Simulation summary

PBE+U predicts that BaGd2O4 (Pnma) has a calculated gap between filled and empty bands at the mesh's k-points, which can be wider than the band gap (0 if under 0.1 eV) of 3.28 eV.
PBE+U predicts that Eu3Hf2S7 (Cccm, No. 66) has a calculated gap between filled and empty bands at the mesh's k-points, which can be wider than the band gap (0 if under 0.1 eV) of 0.40 eV.
PBE+U gives Co3CuMn2O8 (R-3m, No. 166) a calculated gap between filled and empty bands at the mesh's k-points, which can be wider than the band gap (0 if under 0.1 eV) of 0.57 eV.
r²SCAN predicts that AgCo2NaO3 (C2/c, No. 15) has a calculated gap between filled and empty bands at the mesh's k-points, which can be wider than the band gap (0 if under 0.1 eV) of 0.17 eV.
r²SCAN predicts that CsF5Mn2 (Imma, No. 74) has a calculated gap between filled and empty bands at the mesh's k-points, which can be wider than the band gap (0 if under 0.1 eV) of 1.29 eV.
PBE gives Ba2MnS5Sm (Cmc21, No. 36) (remark: 4f levels left out) a calculated gap between filled and empty bands at the mesh's k-points, which can be wider than the band gap (0 if under 0.1 eV) of 0.00 eV.
PBE predicts that Cd3FeY10 (P63/mmc, No. 194) has a calculated gap between filled and empty bands at the mesh's k-points, which can be wider than the band gap (0 if under 0.1 eV) of 0.00 eV.
r²SCAN gives BiCo5O8 (R-3m, No. 166) a calculated gap between filled and empty bands at the mesh's k-points, which can be wider than the band gap (0 if under 0.1 eV) of 0.00 eV.